Simulation summary

1. TiGeO4 (Cmmm), +0.5% biaxial strain in the (010) plane: DFT-PBEsol minimum optical phonon frequency ω_min at the Γ point (imaginary modes negative) 81.34 cm-1
2. Co3Cu (P-6m2): DFT (r2SCAN) (remark: doubtful: it includes the strain energy of another functional's geometry) enthalpy of formation 0.1 eV atom⁻¹